According to r²SCAN-L, the neutral point defect V_Hf in Ag2Cs2HfSe4 (space group C222, no. 21) (36-atom cell, from the pure elements) (remark: doubtful: it includes the strain energy of another functional's geometry) has a formation enthalpy of 6.69 eV.
According to SOGGA, the neutral point defect V_Pt (next to 9 Pt and 3 W) in Pt5W (space group R32, no. 155) (24-atom cell, W-rich) has a formation enthalpy of 1.54 eV.
According to r2SCAN, the neutral point defect V_Pd in Al5BaPd2 (space group Immm, no. 71) (32-atom cell, from the pure elements) has a formation enthalpy of 2.86 eV.
At the r²SCAN+rVV10 level, the neutral point defect V_Sr in distrontium stannate (space group Pbam, no. 55) (28-atom cell, from the pure elements) (remark: doubtful: it includes the strain energy of another functional's geometry) shows a formation enthalpy of 9.35 eV.
At the r²SCAN+SOC level, the neutral point defect Cu_i in As3Ga3InSb (space group Amm2, no. 38) (32-atom cell, from the pure elements) (remark: doubtful: it includes the strain energy of another functional's geometry) shows a formation enthalpy of 1.92 eV.
According to HSE06, the neutral point defect V_K in potassium magnesium trichloride (space group P4/mbm, no. 127) (40-atom cell, from the pure elements) (remark: doubtful: it includes the strain energy of another functional's geometry) has a formation enthalpy of 6.14 eV.
According to HSE06, the neutral point defect Se_Hg (site 1 of 2) in CdHgSe3Zn (space group P3m1, no. 156) (36-atom cell, from the pure elements) (remark: doubtful: it includes the strain energy of another functional's geometry) has a formation enthalpy of 2.07 eV.
According to HSE06, the neutral point defect V_Te in Ni2TeY2 (space group P-6m2, no. 187) (35-atom cell, from the pure elements) (remark: doubtful: it includes the strain energy of another functional's geometry) has a formation enthalpy of 3.38 eV.
At the PBEsol level, the neutral point defect Li_i in Cd3GeIn2O8 (space group Cm, no. 8) (28-atom cell, from the pure elements) shows a formation enthalpy of -1.30 eV.
At the PET-OMat-S (machine-learned potential) level, a neutral Te vacancy (site 3 of 4) in InGa4Te7 (space group Pmn21) (24-atom cell, from the pure elements) shows a formation enthalpy of 1.13 eV.
According to MACE-MPA-0 (machine-learned potential), a neutral Pt vacancy (next to 3 Se and 3 Te) in TiPt2Se3Te3 (space group P3m1) (36-atom cell, from the pure elements) (remark: doubtful: it includes the strain energy of another functional's geometry) has a formation enthalpy of 2.29 eV.
At the r2SCAN level, a neutral Y vacancy (8-fold site) in Mg3Y2 (space group P4/mmm) (40-atom cell, Y-rich) shows a formation enthalpy of 1.89 eV.
At the r2SCAN level, the neutral point defect V_Zr in a sheet of Se6TaZr2 (36-atom cell, from the pure elements) shows a formation enthalpy of 4.19 eV.
At the GAM level, the neutral point defect V_Ba in Ba2Pd6SbSn (space group C2/m, no. 12) (30-atom cell, from the pure elements) (remark: doubtful: it includes the strain energy of another functional's geometry) shows a formation enthalpy of 2.51 eV.
According to SevenNet-0 (machine-learned potential), a neutral Al vacancy (site 6 of 6) in Al6P2As3Sb (space group Pmm2) (24-atom cell, from the pure elements) has a formation enthalpy of 1.68 eV.
According to optPBE-vdW, the neutral point defect V_Mg (site 3 of 5) in AgInMg14 (space group P4/mmm, no. 123) (32-atom cell, from the pure elements) has a formation enthalpy of 0.60 eV.